First-principles data

adsorbate-free α-Al₂O₃(0001), band of the torsion of CH3 bonded to Si (2 modes per cell) at the reacting site after the step SiMe3(NMe2) → SiMe3* + NMe2*, slab model with a cell area of 1.4 nm²
functional: rev-vdW-DF2
remark: such values missed their lab check in r2SCAN+rVV10; the product may have lower forms
intensity-weighted harmonic frequency ΣI_iω_i/ΣI_i: 299 cm-1

hydrogen-passivated silicon (110) surface outside the reaction site, reaction Ga(CH3)3(g) → Ga(CH3)2* + CH3* (dissociative adsorption) at two bonded surface atoms (bare Si and bare Si), 1.25 nm² simulation cell
functional: HSE06-D3(BJ)//r2SCAN+rVV10 with a CCSD(T) cluster correction
remark: r2SCAN+rVV10 missed its lab check on barriers; the saddle may be that of another motion
Ea from the adsorbed state: 0.03 eV
TS energy vs. separated reactants: -0.67 eV
reverse barrier from an intermediate: 2.25 eV
maximum uphill energy along the reaction pathway, from any state to any later one: 0.03 eV

amorphous SiO2 with 4.1 OH per nm², reaction O-H* + MoCp2H2 → O-MoH(C5H5)2* + H2 (MoCp2H2 = bis(cyclopentadienyl)dihydridomolybdenum) at a full inhibitor layer of (dimethylamino)trimethylsilane (bound by SiMe3(NMe2) + H* → SiC3H9* + C2H7N; 2.8 per nm²), less one molecule per cell,, 1.45 nm² cell, gas at 10 Pa
functional: transition-state theory on rev-vdW-DF2//r2SCAN+rVV10
remark: not checked against measurements; a spectator ligand has slipped on or left its metal; one patch of a glass that a learned potential made; the slab has a lower form; with estimated vibrations
Arrhenius activation energy at 250 °C, relative to the adsorbed state: 2.42 eV
lg(k/s⁻¹) for the reaction starting from the adsorbed state, 250 °C: -10.6
log10 of the rate constant of the reverse reaction in s⁻¹ at 250 °C: -4.9
log10 γ (γ = reaction probability per collision) at 250 °C: -22.3

InGaZnO₄ (amorphous), Ga atom (bonded to 4 O at 1.80 to 1.92 Å), quenched structure 2, no defects
functional: LAK on r2SCAN geometries
remark: such values missed their lab check; a learned potential made the glass
quadrupole interaction constant C_Q of the ⁷¹Ga nucleus: 20.9 MHz

slab model of the monoclinic ZrO₂ (001) surface (P21/c, free-standing, 6 cation layers), 1x2 slab supercell without adsorbates
functional: HSE06 on r2SCAN+rVV10 geometries
remark: not checked against measurements
surface formation energy (mean of both faces): 1.36 J/m2
relative energy with the bulk monoclinic (P21/c) phase set to zero: 380.7 meV per cation
absolute value of the vacuum-level discontinuity across the film: 0.00 eV

otherwise clean Ge(001)-2×1, reaction GeH2* → GeH* + H* (decomposition of an adsorbed fragment; the group's H moves to a surface Ge atom that is two bonds from its site) bridging the two atoms of one dimer (Ge and Ge), 2.56 nm² cell
functional: transition-state theory on HSE06-D3(BJ)//r2SCAN+rVV10
remark: r2SCAN+rVV10 missed its lab check on barriers
log10 of k in 1/s for the activated step at a temperature of 300 °C: 3.8
log10 of k in 1/s for the activated step at a temperature of 400 °C: 5.2
log10 of k in 1/s for the activated step at a temperature of 500 °C: 6.2

NbAl₃ (I4/mmm), Al3Ti-type structure
functional: r2SCAN + defect scattering theory
remark: not checked against measurements; only the initial slope, as a whole at.% may add far less
vacancy resistivity per at.% of Al in excess of stoichiometry, dilute limit, for vacant Nb sites: 135 micro-ohm cm

interstitial sodium impurity in amorphous hydrogenated carbon (a-C:H, 36% H), EF at midgap
functional: DFT (r2SCAN)
remark: not checked against measurements; the glass is a bond-switching model
q of the most stable charge state: 1 e

lone strontium atom on a free-standing one-layer h-BN membrane with a 21.8° pentagon/heptagon tilt grain boundary of the B-B bonded type
functional: HSE06+rVV10 on r2SCAN+rVV10 geometries
remark: the same calculation in r2SCAN+rVV10 missed its lab check
depth of the deepest binding site below the free-atom energy (positive if bound): 0.44 eV
saddle-point energy for permeation relative to the free atom: 6.47 eV
most favorable site energy, adatom on the perfect sheet as reference: -0.20 eV
transition-state energy for passing through the sheet, relative to an adatom on the pristine sheet: 6.70 eV

pristine (001) facet of m-HfO₂, Cl atom (bonded to Mo, and to Hf of the surface) of intact adsorbed MoO2Cl2, adsorbate coverage of 0.95 per nm²
functional: PBEsol ΔSCF on r2SCAN+rVV10 geometries
remark: its lab check passed, but had no case like this; the surface is metastable, as it has a lower form; partly dissociated, with a bond stretched by over 18%; at best metastable, as a reacted form is lower; a bond of the surface opens
chlorine 2p3/2 ionisation energy referred to the adsorbate-free surface's vacuum level after calibration against a single measured line: 203.89 eV

the reaction Si3H8* → SiH3SiH2* + SiH3* on Si-terminated IrSi(011) (axes b < a < c)
functional: harmonic transition-state theory on RPBE//rev-vdW-DF2
remark: it probably has a faster way to split; only an estimate, as no saddle converged; the reactant is unbound in this method, so this means little
log₁₀ of the forward rate constant kf (s⁻¹) at 200 °C: 8.7
log₁₀ of the forward rate constant kf (s⁻¹) at 300 °C: 9.1
log₁₀ of the forward rate constant kf (s⁻¹) at 400 °C: 9.4

carbon-depositing step CHC(C)C* → CHCC* + C* on the (101̄5) face of ruthenium
functional: optB88-vdW//rev-vdW-DF2
remark: not checked against measurements
reaction energy E_rxn, non-interacting separate adsorbates: -1.16 eV

metathesis reaction MoO₂I₂ + Al(CH₃)₂Cl → MoO₂ClI + Al(CH₃)₂I in the gas phase
functional: collision-limit rate theory on r2SCAN-D4//ωB97X-D3(BJ)
remark: not checked against measurements; no saddle was found, and the real rate may be far lower
upper-bound log₁₀[k∞(100 °C)/(cm³ molec⁻¹ s⁻¹)]: -11.2
upper-bound log₁₀[k∞(200 °C)/(cm³ molec⁻¹ s⁻¹)]: -10.7
upper-bound log₁₀[k∞(300 °C)/(cm³ molec⁻¹ s⁻¹)]: -10.5
upper-bound log₁₀[k∞(400 °C)/(cm³ molec⁻¹ s⁻¹)]: -10.3

Si(001)-(2×1):H with a single C atom directly beneath the reaction site, reaction H* + H* → H2(g) (recombinative desorption) at neighbouring atoms of two dimers in one row (Si-H and Si-H), 2.36 nm² simulation cell
functional: ωB97M-V//r2SCAN+rVV10
remark: r2SCAN+rVV10 missed its lab check on barriers
activation barrier: 3.29 eV
reverse barrier from the adsorbed products: 0.57 eV

one Au atom on free-standing monolayer 1T-HfS2 with two S vacancies, one in each face and as close as they can be, where it lands, in a periodic sheet of 46 atoms
functional: r2SCAN+rVV10
HOMO level, with the atom-side vacuum level as zero: -4.97 eV
E_LUMO vs. vacuum level on the side with the atom: -4.86 eV

gas-phase reaction Ir(thd)(chd) + H2 → IrH(chd) + Hthd, chd: 1,3-cyclohexadiene, thd: 2,2,6,6-tetramethyl-3,5-heptanedionato
functional: transition-state theory on PBE0-D3(BJ)
remark: not checked against measurements; the saddle lies below the separated products; oxidative addition wasn't searched
decadic logarithm of the rate per molecule (s⁻¹) at T = 200 °C with 100 Pa of the co-reactant: -5.6
decadic logarithm of the rate per molecule (s⁻¹) at T = 300 °C with 100 Pa of the co-reactant: -3.8
decadic logarithm of the rate per molecule (s⁻¹) at T = 400 °C with 100 Pa of the co-reactant: -2.6

aqueous species VO₂(C₂O₄)(H₂O)⁻, distorted trigonal bipyramidal, singlet, ligand bound by 2 carboxyl O; ligand, in any protonation state: oxalate
functional: B3LYP-D4/C-PCM with no outer waters
highest vibrational wavenumber in the harmonic approximation: 3801 cm-1

bilayer of WSSe (S-W-Se from the bottom) on WSe2 sliding from AbA BaB to AbA CbC stacking, stacking sequence read from the bottom up, capital letters denote anions, lattice-matched by strain
functional: HSE06-D3(BJ) on r2SCAN+rVV10 geometries
remark: not checked against measurements
electrostatic potential step change (top − bottom, in vacuum): -9.6 mV
switchable 2D sheet polarization (half the size of the change in dipole per area normal to the plane): 0.043 pC/m

single oxygen atom on a suspended graphene membrane with one carbon atom missing
functional: HSE06-D3(BJ) on r2SCAN+rVV10 geometries
remark: r2SCAN+rVV10 missed the one such barrier measured; the top is no saddle, but the path's highest minimum; only between two bound sites, not for getting free; leaving the opening costs more; partly strain, at r2SCAN+rVV10's lattice constant
penetration barrier through the sheet from the landing site: 0.00 eV

Mo (Im3̄m), step running along the [010] direction on the (100) facet, vicinal (701), 10.9 Å terraces, step height 1 ML, no reconstruction, avg. over Mo sites with CN = 9 for r_cut = 3.25 Å
functional: DFT (PBEsol)
displacement Δz from the ideal bulk site along the outward normal of the vicinal surface: -0.17 Å
mean signed deviation of bond lengths from their bulk values: -2.2 %
centroid of the occupied d-projected DOS with respect to EF: -1.95 eV

SiGe:Bi (F-43m, N_Bi = 2.2×10²⁰ cm⁻³, 0.926% of Si sites), long-range-ordered alloy, regularly spaced neutral dopants, constrained to the pristine r2SCAN cell
functional: DFT (r2SCAN)
remark: not checked against measurements
SOC-induced change in EF − E_CBM (undoped host, rigid-band approximation, same electron concentration): 0.001 eV

pair of neutral Ge and Pb atoms in vacuum, lowest-energy state found, classical scattering from the repulsive branch, Pb incident on Ge at rest, as a function of laboratory energy
functional: scalar-relativistic r2SCAN
remark: not checked against measurements
−(1/N)(dE/dx)_n at E = 385 eV: 721 eV Å²
−(1/N)(dE/dx)_n at E = 1156 eV: 1420 eV Å²
−(1/N)(dE/dx)_n at E = 3853 eV: 2720 eV Å²
−(1/N)(dE/dx)_n at E = 11558 eV: 4480 eV Å²

Mg and Zr co-doped wurtzite GaN (8.33% and 8.33% of cation sites, respectively), (0001) film, -2% biaxial strain, one Ga₄₀Mg₄Zr₄N₄₈ SQS
functional: DFT (r2SCAN)
remark: not checked against measurements
low-frequency dielectric constant for E ⊥ c, clamped cell: 9.78
static dielectric tensor component ε33 at fixed strain: 11.79

molecule of O₂ occupying an interstice in an amorphous oxide of Ga and Zn in the atomic ratio 1:1, charge -1, as a superoxide ion, with O bonded to Zn at 2.14 Å, Ga at 2.17 Å, and O bonded to Zn at 2.04 Å
functional: DFT (r2SCAN)
remark: a learned potential made the glass
O–O bond length: 1.310 Å
highest local vibrational mode frequency of the defect (harmonic, frozen host): 1226 cm-1
⟨q_Bader⟩ of those O atoms: -0.40 e